Formula, Case, Theory, Remark, Result
In-on-Hf substitutional defect near the amorphous HfO2/amorphous In3GaZn2O8 heterointerface, "distance to interface 2 = 0.7 Å, in a-HfO2, O coordination number 8", DFT-HSE06, one site in one model; includes a wider rearrangement of the stack; involves a charge at which the stack's own anions bond to each other; this method missed its lab check, "(+1/-1) charge transition level above the VBM of amorphous In3GaZn2O8 1.09 eV; separation between the amorphous In3GaZn2O8 conduction-band edge and the +1/-1 trap level, EC − Et 1.18 eV; (+1/-1) charge transition level above the VBM of amorphous HfO2 1.04 eV; separation between the amorphous HfO2 conduction-band edge and the +1/-1 trap level, EC − Et 4.51 eV"
"C replacing O, plus added H, near the interface of an amorphous Al2O3 layer on amorphous In3GaZn2O8", at a depth of 5.3 Å in amorphous In3GaZn2O8 from interface 1, TASK, one site in one model; the glass itself may hold the carrier; the passivant doesn't stay bonded at the defect; includes a wider rearrangement of the stack; an unsure charge correction; its depth differs with its charge; the same calculation in HSE06 missed its lab check, (+7/+5) charge transition level above the VBM of amorphous In3GaZn2O8 1.48 eV